Y4N3 (I4/mmm) | r2SCAN meta-GGA | formation energy -1.61 eV per atom
triclinic Cu2Ba2Se3 (P1) | r2SCAN meta-GGA | formation energy -1.34 eV per atom
Au2TaF3 (Pm) | r2SCAN meta-GGA | formation energy -2.03 eV per atom
tetragonal Cu4BaK2F16 (P422) | r2SCAN meta-GGA | formation energy -2.23 eV per atom